Simulation summary

| compound | space group | method | result |
|---|---|---|---|
| LaCrIrO6 | P-31c | r2SCAN+U | in-plane electron effective mass m*ab 3.6 m_0 |
| tundrite-(Ce) (Na2Ce2TiSiO6(CO3)2) | - | r2SCAN+U | electron m* at 3° relative to the a axis 4.0 m_0; me* at 9° from the (010) plane normal 11 m_0 |
| C2H8Co2O8P2 | P21/c | r2SCAN+rVV10 | a-axis electron effective mass 16 m_0 |
| Ca2Hf7O16 | R-3 | r²SCAN | in-plane electron effective mass m*ab 5.5 m_0; me*[001] 3.6 m_0 |
| montroydite (HgO) | Pnma | r2SCAN+rVV10 | a-axis electron effective mass 0.60 m_0; me*[001] 1.7 m_0; electron mass parallel to the b-axis 3.9 m_0 |
| BaSrAuI | R3m | r2SCAN+rVV10 | in-plane electron effective mass m*ab 0.17 m_0; me*[001] 0.64 m_0 |
| KGdMnS3 | Cmcm | r2SCAN+rVV10 | me*[001] 2.1 m_0; a-axis electron effective mass 2.6 m_0; electron mass parallel to the b-axis 20 m_0 |
| Ba2PdCrO6 | P-3m1 | r²SCAN | in-plane electron effective mass m*ab 4.8 m_0; me*[001] 1.0 m_0 |
| Hf2O(PO4)2 | Cmce | r²SCAN | electron mass parallel to the b-axis 1.1 m_0; a-axis electron effective mass 1.3 m_0 |
| ScMoO4 | Pbcn | r2SCAN+U | me*[001] 2.1 m_0; a-axis electron effective mass 2.3 m_0; electron mass parallel to the b-axis 3.0 m_0 |
| Ga2Al2GeO8 | C2/m | r²SCAN | electron mass parallel to the b-axis 0.34 m_0; electron mass 15° off the ab-plane normal 0.36 m_0; electron m* at 15° relative to the a axis 0.41 m_0 |
| germanium monosulfide | R3m | r2SCAN+rVV10 | in-plane electron effective mass m*ab 0.35 m_0; me*[001] 0.23 m_0 |
| Ag2MgF4 | Cmmm | r²SCAN | electron mass parallel to the b-axis 0.49 m_0; me*[001] 0.58 m_0; a-axis electron effective mass 0.61 m_0 |
| manganese(II,III) oxide | I4_1/a | r2SCAN+U | in-plane electron effective mass m*ab 2.6 m_0; me*[001] 5.4 m_0 |
| Cs3CoF5 | I4/mcm | r2SCAN+U | in-plane electron effective mass m*ab 40 m_0; me*[001] 6.0 m_0 |
| ZrAs2O7 | Pnnm | r²SCAN | electron mass parallel to the b-axis 0.50 m_0; a-axis electron effective mass 0.50 m_0; me*[001] 0.61 m_0 |